r2SCAN+D3(BJ)+SOC run on ScSbSeTe2 [C2/m, no. 12] finished: effective mass of electrons = 0.56 mₑ
r2SCAN run on CoFe6Ge [R-3m, no. 166] finished: lattice constant a = 4.052 Å, lattice parameter c = 19.95 Å
r2SCAN run on Mn8N [Fm-3m], C substituting for N, 1 in 4 (remark: doubtful: the cells may be in different spin or electronic states, so their differences needn't come from the stated change) finished: lattice constant a = 7.781 Å, mean distance between the dopant and its 6 nearest neighbours = 1.985 Å, ΔV/V (per-atom volumes) = 1.210 %
HSE06 run on Ga2IrBa [R-3m, no. 166] finished: DOS within ~0.2 eV of EF = 0.538 states/eV per atom, mean magnitude of the group velocity on the Fermi surface = 5.918 10⁵ m/s
r2SCAN run on Nb3TaTi2 (010) [P-1, no. 2], 5.3 Å slab finished: work function = 3.68 eV
PBEsol run on Cd5MgS2Se4 [R3, no. 146], phosphorus atom occupying a selenium lattice site (next to 3 Cd and 1 Mg), 1 out of 8 (remark: doubtful) finished: total spin moment per cell = 0.481 Bohr magnetons, max. atomic spin moment ms = 0.147 Bohr magnetons
r2SCAN+D3(BJ) run on In6PAs5 [R3, no. 146], oxygen atom occupying an arsenic lattice site (site 2 of 3), 1 out of 20 (remark: doubtful) finished: total spin moment per cell = 0.500 Bohr magnetons, max. atomic spin moment ms = 0.016 Bohr magnetons
PBEsol run on ScHf4Rh5 [P4/mmm], (110) surface, 4.6 Å film finished: DOS within ~0.2 eV of EF = 0.690 states/eV per atom
PBEsol+DMFT run on FeB2O4 [C2/c], neutral O vacancy (3-fold site), 28-atom cell (remark: not the ground state) finished: highest long-lived on-site d-electron moment in the paramagnetic (PM) phase = 3.885 Bohr magnetons, max. d-shell μ_inst = 3.900 Bohr magnetons
PBEsol+DMFT run on WNb2TaC3 [R3m, no. 160] finished: highest long-lived on-site d-electron moment in the paramagnetic (PM) phase = 0.107 Bohr magnetons, max. d-shell μ_inst = 1.676 Bohr magnetons
r2SCAN run on Cd4MgSe5 (010) [Cm, no. 8], 4.3 Å slab finished: ionisation energy = 6.13 eV
r2SCAN+rVV10 run on CrMo5W2N8 [P3m1, no. 156], phosphorus atom occupying a nitrogen lattice site (site 2 of 8), 12.5% P-doped finished: DOS within ~0.4 eV of EF = 0.433 states/eV per atom